First-principles data

Task: estimate the transition-state theory on HSE06-D3(BJ)//r²SCAN+rVV10 result for the reaction SiH3Cl → SiH3* + Cl* on bare Si(100), with buckled dimers (p(2×2)) (1.18 nm² cell, gas at 10 Pa) (remark: r2SCAN+rVV10 missed its lab check on sticking probabilities; a lower path may exist; with estimated vibrations).
Answer: log10 of the site-normalised net rate (s⁻¹) at 150 °C, parallel reactions not considered 4.4, log10 of the site-normalised net rate (s⁻¹) at 250 °C, parallel reactions not considered 4.1, log10 of the site-normalised net rate (s⁻¹) at 350 °C, parallel reactions not considered 3.7 and log10 of the site-normalised net rate (s⁻¹) at 450 °C, parallel reactions not considered 3.3

Q: What does HSE06 on r²SCAN geometries give for an O atom (bonded to 1 In, 1 Ga and 1 Zn at 1.82 to 2.05 Å) in a-InGaZnO4 (cooling rate 3 K/ps) (defect-free, quenched sample 7) (remark: such values missed their lab check; a learned potential made the glass)?
A: The oxygen-17 quadrupolar coupling C_Q is 4.99 MHz.

Task: estimate the transition-state theory on r²SCAN+rVV10 with PBEsol's prefactor result for an isolated Cu adatom at the B-type step (triangular microfacet) on Pt(111) (remark: this method missed its lab check on barriers; the slab's magnetism may be an artefact).
Answer: downhill hop rate across the step edge, per path, 25 °C 3900 s⁻¹, downhill hop rate across the step edge, per path, 100 °C 240000 s⁻¹, downhill hop rate across the step edge, per path, 250 °C 2.5e+07 s⁻¹ and downhill hop rate across the step edge, per path, 400 °C 3.4e+08 s⁻¹

Task: estimate the transition-state theory on rev-vdW-DF2//r²SCAN+rVV10 (no better than guessing on published processes) result for the initial uptake of tetrakis(dimethylamido)hafnium after the inhibitor butanal (100 Pa; a full layer wherever it stays) on clean ruthenium (0001) versus OH-terminated amorphous HfO2 (6.7 OH/nm²) (precursor at 10 Pa) (remark: this method missed its lab check on sticking probabilities; first steps on ideal surfaces, not a film's selectivity; one patch of a glass that a learned potential made; this approach missed its lab check on selectivity; uptake on HfO2 is rough; uptake on Ru(0001) may be too high).
Answer: log10 of the uptake selectivity for Ru(0001) over HfO2 (ratio of rates) at 150 °C -18.0, log10 of the uptake selectivity for Ru(0001) over HfO2 (ratio of rates) at 250 °C -16.6 and log10 of the uptake selectivity for Ru(0001) over HfO2 (ratio of rates) at 350 °C -15.4

Q: What does CCSD(T) with measured sublimation enthalpies and rev-vdW-DF2's formation energy of the solid give for the reaction 6 Al(N(CH3)2)3(g) + TiCpCl3(g) → Al3Ti(s) + 3 AlCl(g) + 18 CH3NCH2(g) + 5/2 C2H2(g) + 9 H2(g)?
A: The reaction enthalpy at 298 K is 33.40 eV.

Q: What does rev-vdW-DF2 give for an ordered monolayer of the phosphonic acid C2H7O3P (R-PO(OH)2 → RPO3H* + H*, R = ethyl, H* on a surface anion) on bare m-HfO2(001) surface (remark: not checked against measurements; a small difference, which magnifies errors; at one density or more, protons moved, so the layer isn't quite the equation's product; at one density or more, includes a rearrangement of the surface)?
A: The reaction energy ΔEr per molecule inserted into the monolayer (from 2.53 to 3.79 molecules/nm², negative if downhill) is -2.7 eV.

Task: estimate the HSE06 result for an O vacancy with added 2 H near the interface of amorphous Al2O3 on amorphous InGa3Zn2O8 (4.9 Å into the amorphous InGa3Zn2O8 from interface 1) (remark: one site in one model; a lower structure may be missing; the passivant doesn't stay bonded at the defect; a nearby site is lower; a lower state of another sort isn't counted; includes a wider rearrangement of the stack; an unsure charge correction; not checked against measurements).
Answer: DFT reaction energy of passivation against H2 molecules, EF at mid-gap in amorphous InGa3Zn2O8 (negative values exothermic) -3.53 eV

Task: estimate the optB88-vdW//rev-vdW-DF2 result for the reaction RhH(PF3)4* → RhH(PF3)3* + PF3* on Si-terminated MnP-type RhSi(011) (axes b < a < c) precovered with 5.1 I per nm² (1.58 nm² cell) (remark: the same calculation in rev-vdW-DF2 missed its lab check on clean surfaces' barriers; the layer rearranges into a higher form than its reference, and a lower one may exist; the search may have missed a lower arrangement of the layer).
Answer: Ea from the adsorbed reactant 0.91 eV and apparent activation energy relative to the gas-phase reactant 0.27 eV

Task: estimate the harmonic transition-state theory on optB88-vdW//rev-vdW-DF2 result for the decomposition of CH3CH2C* to CH3CHC* and H* on the Sc/Si-terminated (010) surface of ScSi indexed with c < a < b (remark: the same calculation in rev-vdW-DF2 missed its lab check on barriers).
Answer: log10(k_rev/s⁻¹) at 300 °C, per site at unit coverages 5.7

Task: estimate the r²SCAN+rVV10 result for the reaction C2H3O2* + H2O → AcOH + OH* at a full inhibitor layer of acetic acid (bound by AcOH + OH* → C2H3O2* + H2O; 3.9 per nm²) on amorphous Ta2O5 with 4.7 OH per 100 Å² of surface (1.27 nm² cell) (remark: this method missed its lab check on layers' densities and losses; one patch of a glass that a learned potential made; the reference surface relaxed to a lower form; the slab has a lower form).
Answer: ETS − E(separated reactants) -0.85 eV, ΔEr for forming the adsorbed products from the non-interacting reactants -0.85 eV, E(separated products) − E(separated reactants) 0.61 eV and energy of desorption of the volatile product 1.47 eV

Task: estimate the one-shot HSE06 on r²SCAN+rVV10 orbitals and geometries result for I41/amd TiO2 (anatase) as a freestanding (101) slab 4 cation layers thick (2×1 cell, with 2 HF taken up on each face per 39 Å² cell) (remark: not checked against measurements; sensitive to the arrangement of H; one-shot gaps come out too wide in this compound; the k-mesh can miss a band edge).
Answer: electron affinity (EA) based on the bulk conduction band edge, averaged over the top and bottom surfaces 4.49 eV

Q: What does rev-vdW-DF2//r²SCAN+rVV10 give for the reaction O-H* + Ru(tmm)(CO)3 → O-Ru(CO)3(tmm·H)* (Ru(tmm)(CO)3 = tricarbonyl(trimethylenemethane)ruthenium) at a full inhibitor layer of (dimethylamino)trimethylsilane (bound by SiMe3(NMe2) + H* → SiC3H9* + C2H7N; 2.7 per nm²) on amorphous Al2O3 with 7.2 OH per 100 Å² of surface (1.11 nm² cell) (remark: not checked against measurements; one patch of a glass that a learned potential made; the slab has a lower form)?
A: The ETS − E(separated reactants) is 2.35 eV, the activation energy Ea referenced to the adsorbed state is 2.92 eV, the TS energy on the inhibited surface relative to that on the uninhibited surface, each at its best site is 1.65 eV and the ΔEr for forming the adsorbed products from the non-interacting reactants is 1.56 eV.

Task: estimate the r2SCAN result for Ag_Ti in a-TiSi (mean over sites) (remark: not checked against measurements; a learned potential made the glass).
Answer: substitution energy relative to bulk Ag and bulk Ti 1.96 eV

Task: estimate the PBEsol result for wurtzite AlN with Si on 6.25% of the cation sites and compensating vacancies on 2.08% of the cation sites (stress-free, one quasi-random Al44Si3N48 cell) (remark: not checked against measurements).
Answer: lattice constant a 3.104 Å and lattice constant c 4.976 Å

Task: estimate the r²SCAN+rVV10 result for Si2Cl6 precursor or reactant on a fluorinated monoclinic ZrO2(-111) surface with 18.0 fluorine atoms per nm² (coverage 0.75 per nm², intact) (remark: the surface is metastable, as it has a lower form).
Answer: d_min(Cl_ads···Zr_surf), nonbonded 3.75 Å, largest-magnitude change in Si-Cl bond length on adsorption (signed) 0.021 Å and maximum adsorption-induced Si–Si bond length change 0.008 Å

Task: estimate the a collision-limit estimate on CCSD(T)//PBE0-D3(BJ) result for the gas-phase reaction ReCp(CO)2(NH3) → ReCp(CO)2 + NH3 (remark: not checked against measurements).
Answer: log₁₀ of the upper-bound high-pressure-limit rate coefficient in s⁻¹ at 200 °C 0.1, log₁₀ of the upper-bound high-pressure-limit rate coefficient in s⁻¹ at 300 °C 3.2 and log₁₀ of the upper-bound high-pressure-limit rate coefficient in s⁻¹ at 400 °C 5.3

Q: What does r²SCAN+rVV10 give for the La_Hf–V_O defect pair at a 90° head-to-tail domain wall on the (011) plane of ferroelectric Hf0.5Zr0.5O2 (Pca21) (a twin that exchanges b and c, by the operation (a,c,b), cations ordered in planes that alternate along a, charge +1, defect at (0, 0, 0) and (0.25, -0.25, -0.25) of the non-polar parent's cell, 3-fold O site, one defect per 75 Å² of wall)?
A: The d_min(La) at the lowest-energy domain-wall site is 2.19 Å, the Bader partial charge of the lanthanum atom at its most favorable site at the domain wall is 2.12 e, the shortest bond length of La in the energetically favoured domain is 2.19 Å and the net atomic charge of La from Bader analysis, preferred domain is 2.12 e.

Q: What does B3LYP-D4/C-PCM give for the second intermediate in the aqueous cleavage of the Si-O bond of Si(OH)2F-OSi(OH)3 (a cluster model of SiO2) by HF with acetic acid (3 further explicit waters, etchant at 1 mol/L, its parts already together, associative path; at this point: adduct)?
A: The d(Si–O) for the bond to the leaving group is 1.901 Å.

Task: estimate the harmonic transition-state theory on rev-vdW-DF2 result for the surface reaction CCHCH(C)O_ads → CCHCHO_ads + C_ads over Ru(0001) (remark: this method missed its lab check on barriers).
Answer: log10(k1/s⁻¹), forward step, T = 200 °C 6.6, log10(k1/s⁻¹), forward step, T = 300 °C 7.8, log10(k1/s⁻¹), forward step, T = 400 °C 8.6 and log10(k_rev/s⁻¹) at 300 °C, per site at unit coverages 0.4

Task: estimate the rev-vdW-DF2 result for an adlayer of atomic F on Rh(111) (1.01 nm² cell).
Answer: work function Φ at 13.9 nm⁻² 8.38 eV, Bader net charge per adsorbed species (mean) at 13.9/nm² -0.49 e, work function Φ at 15.9 nm⁻² 8.26 eV and Bader net charge per adsorbed species (mean) at 15.9/nm² -0.50 e

Task: estimate the transition-state theory on rev-vdW-DF2//r²SCAN+rVV10 result for the reaction O-H* + RuCpEt(CO)2 → O-RuEt(CO)2* + CpH (RuCpEt(CO)2 = dicarbonyl(cyclopentadienyl)(ethyl)ruthenium) on methylated amorphous SiO2 (a model of SiOCH), with 2.8 Si-CH3 and 1.4 OH per nm² (1.45 nm² cell, gas at 10 Pa) (remark: this method missed its lab check on sticking probabilities; one patch of a glass that a learned potential made; the slab may have a lower form).
Answer: Arrhenius activation energy Ea with the adsorbed state as initial state, T = 250 °C 1.17 eV, log10 k_fwd (k_fwd in s⁻¹, adsorbed reactant) at 250 °C 1.6, log10(k_rev/s⁻¹) at 250 °C 10.4 and log10 of the reactive sticking probability at 250 °C -11.8

Q: What does optB88-vdW//rev-vdW-DF2 give for CH3OH/Al3Sc(111) with mixed Al/Sc termination (remark: the same calculation in rev-vdW-DF2 missed its lab check on binding energies)?
A: The ΔG_ads (harmonic approximation, 200 °C, 10 Pa) is 0.21 eV, the ΔG_ads (harmonic approximation, 300 °C, 10 Pa) is 0.44 eV and the ΔG_ads (harmonic approximation, 400 °C, 10 Pa) is 0.66 eV.

Task: estimate the rev-vdW-DF2 result for cyclo[CH(SiH2)CHCHCHCH] adsorbed on Mo/Si-terminated tetragonal MoSi2(110) (remark: this method missed its lab check).
Answer: ΔE_form with SiH4, CH4 and H2 gases as the energy reference 3.66 eV

Q: What does HSE06 on r²SCAN geometries give for a Zn atom (bonded to 3 O; 3.89 Å from the defect) at an O vacancy holding one H (charge +1; as H on metal; the missing O was bonded to 4 Zn; nearest metals Zn at 1.7 Å, Zn at 2.1 Å, Zn at 2.8 Å, Zn at 3.2 Å and Zn at 3.6 Å) in amorphous Ga-Zn-O with Ga:Zn = 1:5 (remark: such values missed their lab check; a learned potential made the glass; includes a lasting rearrangement of the glass)?
A: The nuclear quadrupole coupling constant C_Q of ⁶⁷Zn is 51.9 MHz.